## Co6Pd (P-3m1)
PBE results
N(E) within ~0.4 eV of EF: 0.926 states/eV per atom
spin polarisation near the Fermi level: -53.40 %
maximum site-projected spin moment: 1.773 μB

## PbSi₅Ge₆ (P3m1)
LDA results
N(E) within ~0.4 eV of EF: 0.132 states/eV per atom

## HfTaAlC (P6₃mc)
TPSS results
N(E) within ~0.4 eV of EF: 0.296 states/eV per atom

## tetragonal Nb₅Ge₃
PBE+SOC results
N(E) within ~0.4 eV of EF: 0.446 states/eV per atom

## TaWS₄ (P-3m1), +2.4% biaxial strain parallel to (0001)
PBE results
remark: doubtful
N(E) within ~0.4 eV of EF: 0.326 states/eV per atom

## HfTi₇Si₇Ge (Pm), +3% biaxial strain parallel to (001)
PBEsol results
N(E) within ~0.4 eV of EF: 0.429 states/eV per atom
strain-induced change in total energy: 25.00 meV atom⁻¹
mean biaxial stress (tension positive): 8.528 GPa

## Ta₃VSe₈ (P3m1)
PBE results
N(E) within ~0.4 eV of EF: 0.602 states/eV per atom
spin polarisation near the Fermi level: -7.46 %
maximum site-projected spin moment: 1.216 μB

## copper(II) selenide (CuSe) (Cmcm)
MS2 results
N(E) within ~0.4 eV of EF: 0.360 states/eV per atom

## MoGeSi (Pmc21)
SCAN results
N(E) within ~0.4 eV of EF: 0.096 states/eV per atom

## BaCuF₄ (Cmc2₁), -1% [100] uniaxial strain
PBE results
N(E) within ~0.4 eV of EF: 0.341 states/eV per atom

## V₂GaO₄ (Fd-3m)
AM05 results
N(E) within ~0.4 eV of EF: 0.652 states/eV per atom

## Nb₃AlC₂ (P6₃/mmc), -2% biaxial strain parallel to (0001)
r2SCAN+D3(BJ) results
N(E) within ~0.4 eV of EF: 0.214 states/eV per atom

## Pt₅Pd₂NiSi₈ (Pm), +2.4% [010] uniaxial strain
PBE results
N(E) within ~0.4 eV of EF: 0.276 states/eV per atom
strain-induced change in total energy: 3.736 meV atom⁻¹
uniaxial stress (tension positive): 3.486 GPa

## YBi₂ (Cmce)
rSCAN results
N(E) within ~0.4 eV of EF: 0.378 states/eV per atom

## CrPdOSe (Pm), +3% [100] uniaxial strain
PBEsol results
N(E) within ~0.4 eV of EF: 0.618 states/eV per atom
maximum site-projected spin moment: 1.910 μB

## MgCuO2 (P4mm)
rev-vdW-DF2 results
remark: doubtful
N(E) within ~0.4 eV of EF: 0.223 states/eV per atom

## ZrMo₃Se₃Te₅ (Pm), +2.25% biaxial strain parallel to (001)
optB88-vdW results
N(E) within ~0.4 eV of EF: 0.487 states/eV per atom

## Al3NAsSb (P3m1), on the lattice of Ga3NAsSb
PBEsol results
N(E) within ~0.4 eV of EF: 0.142 states/eV per atom

## Ta3Nb4Ru7 (P4mm), +2.25% biaxial strain in the (001) plane
PBEsol results
N(E) within ~0.4 eV of EF: 1.033 states/eV per atom

## HfMoSi (Pnma), +4.5% biaxial strain in the (001) plane, other dimensions held
LDA results
remark: doubtful: the average over energy may be far from the value at the Fermi level itself, and can even change the other way
N(E) within ~0.4 eV of EF: 0.476 states/eV per atom

## NbMo₂PtS₈ (P-6m2)
LDA results
N(E) within ~0.4 eV of EF: 0.418 states/eV per atom

## Ga₃As₂Sb (P2/m)
rev-vdW-DF2 results
N(E) within ~0.4 eV of EF: 0.478 states/eV per atom

## NbW₂MoSe₈ (Pmm2), (010)-plane biaxial strain: +1.5%, cell clamped out of plane
PBE+D3(BJ) results
remark: doubtful: the average over energy may be far from the value at the Fermi level itself, and can even change the other way
N(E) within ~0.4 eV of EF: 0.259 states/eV per atom

## Hf₄Zr₂C₃N₃ (Cm)
PBE results
N(E) within ~0.4 eV of EF: 0.234 states/eV per atom